Computed values

## HfWGe2Si2 [P4mm, #99]
r2SCAN meta-GGA results
density: 10.10 g/cm³
mean distance to the nearest neighbour: 2.662 Å
lattice constant a: 3.289 Å
lattice constant c: 8.566 Å
mean distance from the Hf site to its 10 nearest neighbours: 2.849 Å

## alpha-VIr
BEEF-vdW results
density of states within about 0.2 eV of the Fermi level: 0.634 states/eV per atom
mean Fermi velocity: 2.842 10⁵ m/s